Computed values

[PBE] Ga3AsSb2 (P3m1), point defect Sn_Ga (next to 4 Sb), 1 out of 12: energy of substitution = 0.8 eV
[r²SCAN+D3(BJ)] silver tetrafluoroaurate (Fmmm), point defect Pb_Ag, 1 out of 4 (remark: doubtful: it includes the strain energy of another functional's geometry): energy of substitution = -2.8 eV
[PBE+D3(BJ)] In2Ga2SSe3 (P3m1), Cd substituting for Ga (next to 1 Ga and 3 Se), 1 in 8: energy of substitution = 1.0 eV
[PBEsol] PtPdSe4 (P21/c), point defect I_Se (site 2 of 2), 1 out of 16 (remark: doubtful: it includes the strain energy of another functional's geometry): energy of substitution = 0.7 eV
[r2SCAN] Sb4Se3Te3, point defect P_Te (site 3 of 3) in a sheet, 1 out of 6 (remark: doubtful): energy of substitution = 1.3 eV
[rev-vdW-DF2] beta-trigermanium tetranitride, point defect C_N (site 1 of 2), 1 out of 16 (remark: doubtful: it includes the strain energy of another functional's geometry): energy of substitution = 2.7 eV
[PBE] CsCl-type rhodium aluminide, point defect Ga_Rh, 1 out of 16: energy of substitution = 3.0 eV
[LDA] Hf2SSe2Te (P3m1), point defect As_Te, 1 out of 4 (remark: doubtful: it includes the strain energy of another functional's geometry): energy of substitution = 0.9 eV
[rVV10] SiGe (P3m1), point defect Sb_Si (site 3 of 6), 1 out of 18 (remark: doubtful: it includes the strain energy of another functional's geometry): energy of substitution = 1.1 eV
[r2SCAN] cadmium tin diarsenide (R-3m), point defect Zn_Cd, 1 out of 7 (remark: doubtful: it includes the strain energy of another functional's geometry): energy of substitution = 0.3 eV
[PBE] Ta4NbC5 (C2/m), B substituting for C (next to 6 Ta), 1 in 15: energy of substitution = 0.0 eV
[PBEsol] B20 PtAl, point defect Pb_Al, 1 out of 16: energy of substitution = 3.0 eV
[SevenNet-l3i5+D3(BJ) (machine-learned potential)] BeZnO2 (I-42d), point defect Al_Zn, 1 out of 8: energy of substitution = -1.9 eV
[rev-vdW-DF2] WMoSeTe3 (P3m1), Bi substituting for W, 1 in 4: energy of substitution = 3.0 eV
[LDA] RuIr3Ni2Si3 (P3m1), Ag substituting for Ir (next to 3 Ni, 1 Ru and 6 Si), 1 in 12 (remark: doubtful: it includes the strain energy of another functional's geometry): energy of substitution = 1.6 eV
[PET-OMat-S (machine-learned potential)] gallium monophosphide (P3m1), point defect Si_Ga, +0.75% biaxial strain in the (0001) plane, 1/18 doping: energy of substitution = 0.7 eV